Q: What does r2SCANh give for monoclinic CsMgKTe₂ (C2/m)?
A: The calculated band gap is 2.5 eV.

Q: What does DFT (PBEsol) give for a (101) thin film of Ca₃La₄ (about 11 Å thick ({771} on the underlying cubic axes), with Li for the outermost Ca)?
A: The calculated band gap is 0.0 eV.

Task: estimate the hybrid DFT (HSE06) result for a neutral Al vacancy defect (next to 10 Al and 1 Ni) in orthorhombic RuNiAl₁₂ (Amm2) (42-atom cell, from the pure elements) (remark: doubtful: it includes the strain energy of another functional's geometry).
Answer: formation energy -0.5 eV

Task: estimate the BEEF-vdW result for HfZr2W3N6 (P3).
Answer: formation energy -0.9 eV per atom